DFT results

Compound  Symmetry  Functional  Film k at 248 nm  Film refractive index at 248 nm
Cd2Ba5Sb4O2  C2/m  r2SCAN+rVV10 with the gap of HSE06, with independent particles  2.26  1.79
V3Fe2CuO12  P-1  r2SCAN+U with the gap of HSE06, with independent particles  0.85  2.49
Mn2PrSr3O8  Amm2  r2SCAN, with independent particles  0.82  2.18
NiAsO3  P-31m  r2SCAN+U with the gap of HSE06, with independent particles  0.81  2.33
MnSmCsSe3  Cmcm  r2SCAN with the gap of HSE06, with independent particles  0.89  2.51
Ti4CO  I4_1md  r2SCAN, with independent particles  2.39  1.82
MnNi3Mg3O8  R-3m  r2SCAN+U with the gap of HSE06, with independent particles  0.54  2.22
Nb2AgTe4  C2/m  r2SCAN+rVV10, with independent particles  2.36  2.31
Hg2AcO  P4/nmm  r2SCAN, with independent particles  1.55  0.90
orthorhombic CuSrO2  -  r2SCAN with the gap of HSE06, with independent particles  0.81  1.49
Sc7BCl12  R3  r2SCAN with the gap of HSE06, with independent particles  0.51  2.02
RbMoO5PCl  P4/nmm  r2SCAN+U with the gap of HSE06, with independent particles  0.28  1.98